MACE-MPA-0 (machine-learned potential) predicts that Sc4VN5 in R-3m has a formation energy per atom of -1.77 eV atom⁻¹.

DFT (PBE) predicts that Hf3Zr3N4 in C2/m has a computed band gap of 0.00 eV.